Computed values

Calculations on V2WO8 (space group P2) with PBEsol (remark: doubtful: it relaxed to a cell whose proportions differ from the given one's by over 8%) yield a volume of 12.8 Å³/atom. With r2SCAN+D3(BJ), we obtain for an ultrathin sheet of hexagonal H2CdO2 (3 layers) a calculated smallest direct gap of 2.509 eV. With PBE, we obtain for a PbCdSTe(11-20) slab (space group No. 160) (6.4 Å film) an electron affinity of 3.19 eV. Calculations on a zinc atom occupying a nickel lattice site in nickel monosilicide (space group No. 59) (under +0.75% of biaxial strain in the (001) plane, 25% Zn) with r2SCAN yield a density of states within about 0.4 eV of the Fermi level of 0.351 states/eV per atom. With LDA, we obtain for an ilmenite-type zinc metagermanate(11-20) slab (space group No. 148) (10.0 Å film) (remark: doubtful: the cells may differ in a second way, such as a distortion that only some of them made, so their differences needn't come from the stated change) an electron affinity of 5.85 eV. Calculations on a hexagonal sodium bismuthide(0001) slab (space group No. 194) (9.6 Å film) with PBEsol yield a surface energy of 0.27 J/m2. Calculations on a GaAl4Sb5(100) slab (space group No. 44) (8.7 Å film) with PBEsol yield an ionization energy of 4.83 eV. When TeI (P-1) is measured, the optical gap is 1.32 eV (α, single crystal, 300 K, allowed transition, optical absorption). With LDA, we obtain for alpha-tellurium monoiodide (space group No. 2) a calculated smallest direct gap of 0.310 eV.